Task: estimate the GGA-PBEsol result for BrClH$_{4}$Li$_{2}$O$_{2}$ (P2$_{1}$/m).
Answer: mean Cl–neighbor distance (2 nearest neighbors) 2.157 Å and mean Br–neighbor distance (2 nearest neighbors) 2.240 Å